First-principles data

Compound & Symmetry & Case & Method & Remark & Result \\
\hline
TiVO4 & P21/m & - & MACE-MPA-0+D3(BJ) (machine-learned potential) & without LO-TO splitting & highest phonon wavenumber at q = 0 (without LO–TO splitting) 960 1/cm \\
hexagonal WO3 & P6/mmm & - & DFT (PBE) & - & energy relative to the P4/nmm phase 26.03 meV per atom \\
Cd2AsF & R-3m & at a pressure of 10 GPa & DFT (PBEsol) & doubtful & a-axis lattice constant 4.550 Å; unit cell dimension c 10.47 Å; mean nearest-neighbour (NN) spacing 2.581 Å \\
VTaSe4 & P-6m2 & ε_biax = +1.6% in the (0001) plane, all other strains zero & r2SCAN meta-GGA & - & calculated electronic band gap 0.00 eV \\
FeGa2Te4 & P-42m & +2% biaxial strain in the (001) plane & MACE-MPA-0 (machine-learned potential) & - & E_strain 3.237 meV per atom; average in-plane stress (σxx + σyy)/2 (tensile > 0) 0.780 GPa \\
GeBi2In2Te7 & P-3m1 & - & rVV10 & - & crystallographic density Dx 6.692 g/cm^3; mean nearest-neighbour (NN) spacing 3.056 Å; a-axis lattice constant 4.407 Å; unit cell dimension c 23.80 Å; average distance from the In site to its 6 nearest neighbors 3.101 Å \\
ZnSnS2 & P-6m2 & - & DFT-LDA & - & E_f -0.48 eV/atom \\
Ga3AlSb4 & Amm2 & - & SevenNet-l3i5 (machine-learned potential) & - & mean atomic volume 29.7 Å^3/atom \\